Computed values

Compound & Symmetry & Case & Theory & Remark & Result \\
\hline
monoclinic Zr$_6$CN$_5$ & C2/m & - & rSCAN & - & D(E) averaged from about 0.4 eV below to about 0.4 eV above E$_F$ 0.267 states/eV per atom \\
tetragonal Co$_2$Ni$_3$Si$_{10}$ & I4/mmm & -4.5% biaxial (001) strain at constant perpendicular cell length & optB88-vdW & - & D(E) averaged from about 0.4 eV below to about 0.4 eV above E$_F$ 0.167 states/eV per atom \\
rhombohedral Pb$_7$C$_3$Ge$_4$ & R3m & - & vdW-DF-C09 & - & D(E) averaged from about 0.4 eV below to about 0.4 eV above E$_F$ 0.232 states/eV per atom \\
tetragonal In$_2$SbBi & P4mm & +0.75% biaxial strain parallel to (001) & PBE+D3(BJ) & doubtful & D(E) averaged from about 0.4 eV below to about 0.4 eV above E$_F$ 0.305 states/eV per atom \\
trigonal PbHfCSn & P3m1 & - & DFT-PBE & - & D(E) averaged from about 0.4 eV below to about 0.4 eV above E$_F$ 0.390 states/eV per atom \\
Ru6PtNiSi4 & Pm & - & DFT (r2SCAN) & - & D(E) averaged from about 0.4 eV below to about 0.4 eV above E$_F$ 0.740 states/eV per atom \\
Mn5Si3-type Zr$_5$Si$_3$ & - & - & DFT-PBEsol & - & D(E) averaged from about 0.4 eV below to about 0.4 eV above E$_F$ 0.548 states/eV per atom \\
trigonal Ni$_5$CuSn$_6$ & P-3m1 & - & WC & - & D(E) averaged from about 0.4 eV below to about 0.4 eV above E$_F$ 0.460 states/eV per atom \\
tetragonal lutetium tetraboride (LuB$_4$) & P4/mbm & - & DFT-PBE & - & D(E) averaged from about 0.4 eV below to about 0.4 eV above E$_F$ 0.106 states/eV per atom \\
trigonal VHfTaC$_3$ & P3m1 & +1.5% biaxial strain parallel to (0001) & DFT-PBE & - & D(E) averaged from about 0.4 eV below to about 0.4 eV above E$_F$ 0.341 states/eV per atom; energy difference ΔE with respect to the unstrained lattice 8.474 meV atom⁻¹; mean in-plane stress σ$_∥$ (positive = tensile) 8.355 GPa \\
orthorhombic ordered Sn$_{0.5}$Ge$_{0.25}$Si$_{0.25}$Te$_2$ & Pmmm & - & DFT-PBE & - & D(E) averaged from about 0.4 eV below to about 0.4 eV above E$_F$ 0.822 states/eV per atom \\
rhombohedral Si$_6$C & R3m & uniaxial [11-20] strain of -1.5% & DFT-PBEsol & - & D(E) averaged from about 0.4 eV below to about 0.4 eV above E$_F$ 0.122 states/eV per atom; energy difference ΔE with respect to the unstrained lattice 1.531 meV atom⁻¹; axial stress under uniaxial loading (tensile positive) -1.931 GPa \\
CaMgPt6O8 & Pm-3 & +1% biaxial strain in the (110) plane & DFT-PBE & doubtful & D(E) averaged from about 0.4 eV below to about 0.4 eV above E$_F$ 0.224 states/eV per atom \\
monoclinic FeZnAsCl & Cm & -2.4% biaxial strain parallel to (001) & DFT (LDA) & doubtful & D(E) averaged from about 0.4 eV below to about 0.4 eV above E$_F$ 0.949 states/eV per atom \\
hexagonal Cu$_2$NiSe$_3$ & P-6m2 & - & DFT-PBE & - & D(E) averaged from about 0.4 eV below to about 0.4 eV above E$_F$ 0.665 states/eV per atom; spin polarization around the Fermi energy -15.14 %; largest local magnetic moment (spin contribution) 0.417 Bohr magnetons \\
FeSb & P63/mmc & no spin & WC & - & D(E) averaged from about 0.4 eV below to about 0.4 eV above E$_F$ 1.282 states/eV per atom \\
HfW2VO8 & P2/m & on the lattice of HfW2NbO8 & DFT (r2SCAN) & - & D(E) averaged from about 0.4 eV below to about 0.4 eV above E$_F$ 0.488 states/eV per atom \\
orthorhombic La$_2$Ag$_3$Cu$_3$Al$_4$ & Amm2 & - & LDA (VWN) & - & D(E) averaged from about 0.4 eV below to about 0.4 eV above E$_F$ 0.457 states/eV per atom \\
B-phase vanadium(IV) oxide & - & - & RPBE & - & D(E) averaged from about 0.4 eV below to about 0.4 eV above E$_F$ 0.403 states/eV per atom; spin polarization around the Fermi energy 95.67 %; largest local magnetic moment (spin contribution) 1.194 Bohr magnetons \\
orthorhombic KEuPd$_5$Zn$_5$ & Cmm2 & lattice parameters set to KEuPd$_5$Cu$_5$ values & DFT-PBEsol & doubtful & D(E) averaged from about 0.4 eV below to about 0.4 eV above E$_F$ 0.747 states/eV per atom; spin polarization around the Fermi energy 47.63 % \\
hexagonal Th$_5$Sb$_3$ & P6$_3$/mcm & at a pressure of 4 GPa & AM05 & - & D(E) averaged from about 0.4 eV below to about 0.4 eV above E$_F$ 1.083 states/eV per atom \\
ZrTiH2 & Pm & +1.5% biaxial strain in the (001) plane & DFT-PBE & - & D(E) averaged from about 0.4 eV below to about 0.4 eV above E$_F$ 0.656 states/eV per atom; energy difference ΔE with respect to the unstrained lattice 3.129 meV atom⁻¹; mean in-plane stress σ$_∥$ (positive = tensile) 2.997 GPa \\
monoclinic Zr$_4$Hf$_3$N$_7$ & C2/m & - & DFT-PBEsol & - & D(E) averaged from about 0.4 eV below to about 0.4 eV above E$_F$ 0.296 states/eV per atom \\
rhombohedral Ta$_6$Cr$_7$ & R-3m & - & DFT-PBE & - & D(E) averaged from about 0.4 eV below to about 0.4 eV above E$_F$ 0.894 states/eV per atom; shear modulus (VRH average) 76.99 GPa; VRH Young's modulus 207.7 GPa; C$_{11}$ 334.8 GPa; C$_{12}$ 181.0 GPa; C$_{13}$ 173.6 GPa \\
trigonal WNbAl$_{10}$ & P312 & uniaxial [0001] strain of -2% & DFT (r2SCAN) & doubtful & D(E) averaged from about 0.4 eV below to about 0.4 eV above E$_F$ 0.272 states/eV per atom \\
monoclinic Pt$_3$Ni$_4$ & C2/m & nonmagnetic calculation & DFT-PBE & doubtful & D(E) averaged from about 0.4 eV below to about 0.4 eV above E$_F$ 1.941 states/eV per atom \\
tetragonal MoAl$_2$ & I4$_1$/amd & +2% biaxial (001) strain at constant perpendicular cell length & DFT-PBE & - & D(E) averaged from about 0.4 eV below to about 0.4 eV above E$_F$ 0.820 states/eV per atom; energy difference ΔE with respect to the unstrained lattice 11.18 meV atom⁻¹; mean in-plane stress σ$_∥$ (positive = tensile) 5.673 GPa \\
hexagonal Nb$_5$N$_6$ & P6$_3$/mcm & - & DFT (r2SCAN) & doubtful & D(E) averaged from about 0.4 eV below to about 0.4 eV above E$_F$ 0.281 states/eV per atom \\
orthorhombic MnFe$_2$Pt$_4$Ni$_5$ & Pmm2 & +2% biaxial (100) strain at constant perpendicular cell length & DFT (LDA) & - & D(E) averaged from about 0.4 eV below to about 0.4 eV above E$_F$ 1.002 states/eV per atom; spin polarization around the Fermi energy -25.99 %; largest local magnetic moment (spin contribution) 3.293 Bohr magnetons; mean in-plane stress σ$_∥$ (positive = tensile) 9.607 GPa \\
WMo2ReS8 & P-6m2 & +1% uniaxial strain along [11-20] & PBE+D3(BJ) & - & D(E) averaged from about 0.4 eV below to about 0.4 eV above E$_F$ 0.259 states/eV per atom; energy difference ΔE with respect to the unstrained lattice 0.895 meV atom⁻¹; axial stress under uniaxial loading (tensile positive) 1.690 GPa \\
α-molybdenum digermanide & - & +3.6% strain along the [100] axis, no transverse cell relaxation & DFT (r2SCAN) & - & D(E) averaged from about 0.4 eV below to about 0.4 eV above E$_F$ 0.141 states/eV per atom \\
orthorhombic NiCo$_3$Si$_8$ & Cmmm & - & DFT-PBE & - & D(E) averaged from about 0.4 eV below to about 0.4 eV above E$_F$ 0.288 states/eV per atom \\